First-principles data

crystal	symmetry	system	functional	remark	formation energy per atom [eV per atom]
RuPd4Zn5	P4/mmm	-	DFT (r2SCAN)	-	-0.4
Zr3SiN	Cmcm	-	DFT (r2SCAN)	-	-1.3
K2InScI6	R3	-	PET-OMAD-S (machine-learned potential)	-	-1.3
AlNiMnNb	F-43m, cubic	-	OFR2	-	-0.3
Zn7S5SeTe	R3m, rhombohedral	-	DFT (PBEsol)	-	-0.5
InTi2N	R3m, rhombohedral	-	RPA@PBEsol	doubtful: it includes the strain energy of another functional's geometry	-1.1
ZnFeMnMo	F-43m, cubic	-	RPA@PBEsol	doubtful: it includes the strain energy of another functional's geometry	0.1
Rh5Pd3W	Imm2, orthorhombic	-	MS-PBEl	doubtful: it includes the strain energy of another functional's geometry	-0.1
ordered Ca2AsCl0.5I0.5	R-3m, rhombohedral	R-3m-type order, 20% pairs of dissimilar atoms	DFT (PBEsol)	-	-1.4
In2Zr3	R-3m, rhombohedral	-	PET-OMat-S (machine-learned potential)	-	-0.2
Sn5PbSe6	C2/m, monoclinic	-	DFT (PBEsol)	-	-0.5
Ba3Ga3Si2SbO14	P321	-	DFT (r2SCAN)	-	-2.7
Ir2Ru4Mn3Hf3	P4/mmm, tetragonal	-	DFT (r2SCAN)	-	-0.6
Al2NbMo3N2	P3m1, trigonal	-	RPA@r²SCAN	-	-0.3
Cu2PtSc	P4/mmm, tetragonal	-	hybrid DFT (HSE06)	-	-0.5
Ag3MnTi4	P4/mmm, tetragonal	-	RPA@PBEsol	doubtful: it includes the strain energy of another functional's geometry	0.0
Cu5Ag	R32, rhombohedral	-	optB88-vdW	doubtful: it includes the strain energy of another functional's geometry	0.1
Zr2MgN	C2/m, monoclinic	-	DFT (r2SCAN)	-	-1.0
U2PN2	I4/mmm, tetragonal	-	hybrid DFT (HSE06)	-	-1.4
CuAg2NTe4	P-421m, tetragonal	-	OFR2	doubtful: it includes the strain energy of another functional's geometry	0.3
Ba4SnH10	I4/m	-	DFT (r2SCAN)	-	-0.3
Sn2PSe2	R-3m, rhombohedral	-	RPA@r²SCAN	doubtful: it includes the strain energy of another functional's geometry	-0.3
Pd6Se	R-3m, rhombohedral	-	DFT-LDA	doubtful: it includes the strain energy of another functional's geometry	0.0
WNb	R-3m	-	PET-OMAD-S (machine-learned potential)	-	0.4
ZrNiSi	Pnma	-	vdW-DF-cx	doubtful: it includes the strain energy of another functional's geometry	-1.0
PtHfVSe6	P3m1, trigonal	-	rev-vdW-DF2	-	-0.8
YHfPt6	P4/mmm	-	hybrid DFT (HSE06)	-	-1.2
PdCoSi	P4/nmm, tetragonal	-	MS-PBEl	-	-0.5
WSeS	C2/m, monoclinic	C2/m-type order, 55% pairs of dissimilar atoms	rev-vdW-DF2	-	-0.8
GaHf2Si2	Immm, orthorhombic	-	PET-OMat-S (machine-learned potential)	-	-0.6
Pb2CaNSb	P4/mmm	-	BEEF-vdW	-	-0.1
Mg2Ge3	C2/m, monoclinic	-	optB86b-vdW	-	0.0